Calculated properties

Q: What does HISS give for Al on Si's site next to Ga on Si's site in diamond cubic Si (Fd-3m) (net spin 1 μB at charge -1 and 0 μB at charge -2) (remark: the pair isn't bound at some charges; such values missed their lab check)?
A: The relaxation energy (charge -1, from the geometry of charge -2) is 0.23 eV, the Huang Rhys factor (charge -1, from the geometry of charge -2) is 9.1, the effective phonon energy (charge -1, along the -1/-2 configuration coordinate) is 25 meV, the relaxation energy (charge -2, from the geometry of charge -1) is 0.25 eV, the Huang Rhys factor (charge -2, from the geometry of charge -1) is 8.3 and the effective phonon energy (charge -2, along the -1/-2 configuration coordinate) is 30 meV.

Task: estimate the rev-vdW-DF2 result for the band of the bend of OH bonded to two Hf (the higher in wavenumber of 2 such; one mode per cell) at the reacting site before the step O-H* + InMe3 → O-InMe2* + CH4 on (-111) facet of monoclinic HfO2 hydroxylated to 2.3 terminal and 2.3 bridging OH sites per nm² (slab model with a cell area of 1.3 nm²) (remark: such values missed their lab check in r2SCAN+rVV10).
Answer: harmonic wavenumber 1080 cm-1

Q: What does BEEF-vdW on rescaled rev-vdW-DF2 geometries give for the Si-terminated (112) slab of tetragonal MoSi2 with Sc substituted at one Si site 0.5 Å below the surface (structural relaxation displaces scandium from the site) (remark: the same calculation in rev-vdW-DF2 missed its lab check on pure metals)?
A: The substitution energy (Sc taken from solid Sc, Si returned to solid Si) is -0.87 eV and the segregation energy (from the like site 4.4 Å deep, negative if this site is favored) is -1.77 eV.

Task: estimate the RPBE//rev-vdW-DF2 result for the reaction H2* → 2 H* on Rh(211) precovered with 2.2 acac per nm² (1.78 nm² cell, acac: acetylacetonate) (remark: it may split as it lands).
Answer: activation barrier from the adsorbed reactant 0.03 eV

Task: estimate the DFT-r2SCAN result for a neutral Si monovacancy in RhSi (Pnma) (element-rich limits at μi = μi(pure element) or where a vacancy formation energy reaches zero, other compounds neglected) (remark: not checked against measurements).
Answer: formation energy (Rh-rich) 1.38 eV and formation energy (Si-rich) 3.07 eV

Q: What does DFT-r2SCAN give for the Cl–vacancy complex in Ti (P63/mmc) (Cl adjacent to 5 Ti)?
A: The shortest Cl-Ti distance is 2.34 Å and the distance of Cl from the nearest ideal Ti site (a vacated one) is 1.46 Å.

Q: What does transition-state theory on RPBE//r2SCAN+rVV10 give for the reaction ZnEt2 → ZnEt* + Et* (dissociative adsorption) on bare Cu2O(111) (computational cell spanning 1.24 nm^2) (remark: r2SCAN+rVV10 missed its lab check on barriers; the reference surface relaxed to a lower form)?
A: The log10 of the rate constant of crossing the barrier in s⁻¹ (from the adsorbed state, 100 °C) is 7.3, the log10 of the rate constant of crossing the barrier in s⁻¹ (from the adsorbed state, 200 °C) is 8.7, the log10 of the rate constant of crossing the barrier in s⁻¹ (from the adsorbed state, 300 °C) is 9.6 and the log10 of the rate constant of crossing the barrier in s⁻¹ (from the adsorbed state, 400 °C) is 10.2.

Task: estimate the r2SCAN molecular dynamics result for the recoil ejection of ZnF from the surface of initially bare wurtzite ZnO(10-10), then modified (O replaced by 2 F: 4.5 per nm²) (kick along the outward normal to the group ZnF as a whole with ligands that it shared with its neighbours, which has 1 Zn-O, 4 Zn-F and 1 F-Zn bonds to the surface and whose Zn lies 0.88 Å below the highest atom, 1.34 nm² cell at 0 K, one trajectory after a recoil of 7.219 eV, the departing fragment being the kicked atoms with any ligands that hung on them, less any that have broken away) (remark: may be off, as the trajectory didn't conserve energy well).
Answer: kinetic energy of the departing fragment along the normal (at 129.2 fs) 1.07 eV, kinetic energy of the departing fragment along the normal (at 164.12 fs) 0.79 eV, kinetic energy of the departing fragment along the normal (at 199.18 fs) 0.87 eV and kinetic energy of the departing fragment along the normal (at 235.18 fs) 0.94 eV

Task: estimate the r2SCAN molecular dynamics result for the recoil ejection of Mo from the surface of initially bare Mo(110), then modified (added F: 3.6 per nm²) (kick along the outward normal to the Mo atom, which has 10 Mo-Mo and 1 Mo-F bonds to the surface and lies 1.43 Å below the highest atom, 0.84 nm² cell at 0 K) (remark: not checked against measurements).
Answer: outward kinetic energy left to the Mo once it has escaped (estimated after a recoil of 8.331 eV) 0.21 eV, outward kinetic energy left to the Mo once it has escaped (estimated after a recoil of 8.789 eV) 0.64 eV and outward kinetic energy left to the Mo once it has escaped (estimated after a recoil of 10.35 eV) 2.16 eV

Q: What does HSE06+D3(BJ)//r2SCAN+rVV10 give for a single Ti adatom on monolayer MoS2 under 3% of biaxial tension (remark: the same calculation in r2SCAN+rVV10 missed its lab check on metal adatoms; functionals disagree on its spin)?
A: The adsorption energy from the free atom (negative if bound) is -2.873 eV.

Task: estimate the DFT-r2SCAN result for TiO2 (I41/amd) (anatase, pulled along [110] with all other stresses relaxed to zero) (remark: past the first instability in r2SCAN).
Answer: strain energy (at 37.5% tensile strain) 678.0 meV/atom, strain energy (at 40% tensile strain) 747.8 meV/atom, strain energy (at 42.5% tensile strain) 817.7 meV/atom, strain energy (at 45% tensile strain) 887.3 meV/atom, strain energy (at 47.5% tensile strain) 956.3 meV/atom and strain energy (at 50% tensile strain) 1024.3 meV/atom

Task: estimate the LAK on r2SCAN geometries result for an O atom (bonded to 4 In at 2.02 to 2.37 Å) in amorphous phase of In-Ga-Zn-O with 2:1:1 cation stoichiometry (non-defective cell, melt-quench realization 8) (remark: such values missed their lab check; a learned potential made the glass).
Answer: quadrupole coupling C_Q of ¹⁷O -2.08 MHz

Task: estimate the r2SCAN ΔSCF on r2SCAN+rVV10 geometries result for a surface Ir atom (bonded to H and 9 Ir, and to Si of the adsorbate; 1.1 Å below the adsorbate-free surface's top heavy atom) beside reacted SiH2(NMe2)2 (split into C4H12N2Si (on Ir and O), H (on O) and H (on Ir)) on Ir(111) with one fcc-bound O atom per four top-layer Ir atoms (2×2 periodicity) (surface coverage 0.98 nm⁻²) (remark: its lab check passed, but had no case like this; other products may be lower).
Answer: core-level Ir 4f7/2 binding energy (from the Fermi level, calibrated to one measured line) 60.44 eV, core-level Ir 4f7/2 binding-energy shift (relative to the substrate's own line) -0.36 eV, initial-state part of the Ir 4f7/2 shift (relative to the substrate's own line) -0.64 eV and final-state (screening) part of the Ir 4f7/2 shift (relative to the substrate's own line) 0.28 eV

Task: estimate the DD-PBE0 on HSE06 geometries result for Ca substituting for Ga complexed with Zn substituting for Ga in GaN (charge -1, spin 1/2, about Cs symmetry, nucleus: Zn with 4 N at 2.00 to 2.03 Å, part of the defect, 2.03 Å from the atom with the most spin).
Answer: quadrupole coupling eQVzz/h of ⁶⁷Zn 14.8 MHz and net spin on the atom (in its Voronoi cell) 0.016 electrons

Task: estimate the r2SCAN with semicore states result for a Ga atom (bonded to 5 O at 1.86 to 2.05 Å) in Ga2O3 with an amorphous structure (non-defective cell, melt-quench realization 7) (remark: such values missed their lab check; a learned potential made the glass).
Answer: quadrupole coupling C_Q of ⁷¹Ga -14.8 MHz

Task: estimate the HSE06 on r2SCAN geometries result for an O atom (bonded to 3 In; to 3 In and 1 Zn without the defect; 3.22 Å from the defect) at an O vacancy with one H 2.6 Å away (charge -1; as H on metal; the missing O was bonded to 3 In; the metals nearest to the vacant site are In at 1.9 Å, In at 2.2 Å, In at 2.3 Å, In at 2.9 Å and Zn at 3.2 Å) in amorphous phase of In-Ga-Zn-O with 10:1:1 cation stoichiometry (remark: such values missed their lab check; a learned potential made the glass; it may ionize in a larger cell; metals trap two of the electrons, and in HSE06 such forms are almost never as stable as charge +1).
Answer: quadrupole coupling C_Q of ¹⁷O 3.01 MHz

Task: estimate the optB88-vdW//rev-vdW-DF2 result for adsorbed Ru(CO)2 on Ru(0001) with preadsorbed O at 11.8 atoms/nm² (periodic surface cell of 1.02 square nanometres) (remark: the same calculation in rev-vdW-DF2 missed its lab check on clean surfaces; a ligand is bound by another atom than usual).
Answer: change in adsorption energy from the clean surface (positive if weaker) 1.13 eV

Q: What does r2SCAN on HSE06 geometries give for Se substituting for P complexed with a P monovacancy in InP (defect charge +1, electron spin 1/2, point symmetry ~C1) (remark: this charge is never the stable one)?
A: The net spin on all the In atoms is 0.63 electrons, the net spin on all the P atoms is 0.35 electrons and the net spin on all the Se atoms is 0.02 electrons.

Task: estimate the RPBE//r2SCAN+rVV10 result for the ligand transfer F* + Al(C2H5)3 → C2H5* + AlF(C2H5)2, which hands C2H5 to a top Si atom (originally bonded to 3 O and 1 F) on amorphous SiO2 with 4.1×10¹⁴ F atoms/cm² (in-plane supercell area: 1.45 nm2) (remark: not checked against measurements; one patch of a glass that a learned potential made; the surface is metastable, as it has a lower form).
Answer: adsorption energy before reaction (negative if bound) 0.65 eV, reaction energy (from the separated reactants to the separated products) -0.75 eV, reaction energy (from the separated reactants to the adsorbed products, before desorption) 0.06 eV and desorption energy of the gaseous product -0.81 eV

Q: What does DFT-r2SCAN give for an O atom (bonded to 2 Ga and 1 Zn; to 2 Ga and 2 Zn without the defect; 2.86 Å from the defect) at an O vacancy (charge +2; the missing O was bonded to 2 Ga and 1 Zn; nearest metals Ga at 2.0 Å, Ga at 2.3 Å, Zn at 2.5 Å, Ga at 3.1 Å and Ga at 3.4 Å) in Ga-Zn-O in the amorphous phase (Ga:Zn at. ratio 2:1) (remark: such values missed their lab check; a learned potential made the glass; includes a lasting rearrangement of the glass)?
A: The quadrupole coupling C_Q of ¹⁷O is 4.91 MHz and the field-gradient asymmetry η is 0.42.

Q: What does PBEsol on HSE06 geometries give for O on N's site next to Si on Al's site in wurtzite AlN (P63mc) (charge -1, spin 1/2, about Cs symmetry, nucleus: Al with 1 O at 1.82 Å and 3 N at 1.90 to 1.98 Å, 2.87 Å from the atom with the most spin, mean of 2 alike)?
A: The quadrupole coupling eQVzz/h of ²⁷Al is -3.71 MHz and the net spin on the atom (in its Voronoi cell) is 0.111 electrons.

Task: estimate the result of a mean-field microkinetic model on rev-vdW-DF2 (worse than guessing on published processes) for thermal ALD of NiSi on Ni/Si-terminated NiSi(010) (axes b < a < c) from Ni(Me-amd)2, then SiHCl3, then H2 (doses: 10 Pa for 2 s then 100 Pa for 10 s then 100 Pa for 10 s, with 5 s purges, Me-amd: N,N'-dimethylacetamidinate) (remark: this model missed its lab check; growth from the precursor alone may be false; the precursor already loosens a ligand as it lands; the model has no sink for the precursor's carbon, so any that stays limits growth; saturation is unsure, as dense layers rebuild the surface; by-products leave only because the model's crowding weakens their binding; unlimited, CVD-like growth from an endless supply of gas, off the film's composition, with solid C favoured).
Answer: net Ni growth per cycle (200 °C) 3.0 atoms/nm², net Si growth per cycle (200 °C) 0.27 atoms/nm², net Ni growth per cycle (300 °C) 290 atoms/nm², net Si growth per cycle (300 °C) 0.61 atoms/nm², net Ni growth per cycle (400 °C) 7900 atoms/nm² and net Si growth per cycle (400 °C) 2.1 atoms/nm²

Q: What does DFT-PBEsol give for the band of the O-H stretch of OH bonded to Ga (one mode per cell) at the reacting site before the step O-SiH3* + H2O → O-SiH2(OH)* + H2 (earlier: SiH3(NiPr2) binds at O-H and loses NiPr2 as HNiPr2) on amorphous InGaZnO4 surface carrying 6.9 × 10¹⁴ OH/cm² (slab model with a cell area of 1.2 nm²) (remark: such values missed their lab check in r2SCAN+rVV10; one small patch, and a learned potential made the glass)?
A: The harmonic wavenumber is 3705 cm-1.

Q: What does LC-ωPBE give for trivalent Si center back-bonded to two Si atoms and one O atom near the Si(001)/HfSiO4 interface (0.7 Å into the Si from interface 1, the upper (001) face of Si against HfSiO4, total charge 0, reaction: Si• + HF → Si-F + H) (remark: one path at one site in one model; not checked against measurements)?
A: The reaction energy from separated reactants to separated products is -0.26 eV.